Calculated properties

1. amorphous HfO2 with 6.7 OH per nm², reaction O-H* + Hf(NMe2)4 → O-Hf(NMe2)3* + HNMe2 (Hf(NMe2)4 = tetrakis(dimethylamido)hafnium) at a full inhibitor layer of pyrrole (bound by pyrrole + OH* → C4H4N* + H2O; 3.3 per nm²), less one molecule per cell,, 1.19 nm² cell, gas at 10 Pa: transition-state theory on r2SCAN+rVV10 (remark: not checked against measurements; one patch of a glass that a learned potential made; the top may be a constrained point on the way into the layer; with estimated vibrations) Arrhenius Ea of the reaction from the adsorbed state at 250 °C 0.20 eV, log10 of the frequency factor for reaction of the adsorbed molecule in s⁻¹ at 250 °C 8.9, log10(k/s⁻¹) from the adsorbed state at 250 °C 7.0, common logarithm of the rate coefficient for the reverse process (per second) at 250 °C 1.5, log10 of the reaction probability at 250 °C -1.6